Simulation summary

1. cubic SrF₂, +1% (110) biaxial strain, out-of-plane dimension fixed: DFT-PBE static dielectric constant 8 [expt.: unstrained SrF2 (Fm-3m): static permittivity = 6.6]
2. 1T-HfS₂ in P3̄m1, no. 164, (0001) in-plane biaxial strain of -1.5%: PBE+D3(BJ) static dielectric constant 31 [expt.: unstrained HfS2 (CdI2 type, P-3m1): static permittivity = 23.1 (in the basal plane, 298 K, infrared reflectance)]